Simulation summary

MoSn3Se8 (P3m1) / DFT (LDA) (remark: doubtful: it includes the strain energy of another functional's geometry) / formation energy -0.29 eV per atom